Al6Cu2AgNi [P3m1] | PET-OMat-S (machine-learned potential) (remark: without LO-TO splitting) | maximum zone-center phonon frequency (no LO-TO splitting) 353 1/cm
Ir2MoTiY [I-4m2] | HSE06 (remark: without LO-TO splitting) | maximum zone-center phonon frequency (no LO-TO splitting) 296 1/cm